- amorphous In-Zn oxide (In:Zn = 1:3), Zn atom (bonded to 4 O; 3.18 Å from the defect) at interstitial H (charge -1; as H on metal; nearest metals Zn at 1.7 Å, Zn at 1.7 Å, Zn at 2.9 Å, In at 2.9 Å and Zn at 3.1 Å): r2SCAN (remark: such values missed their lab check; a learned potential made the glass; usually not the lowest form at this charge) electric quadrupole interaction constant C_Q(⁶⁷Zn) 36.2 MHz, quadrupolar asymmetry 0.41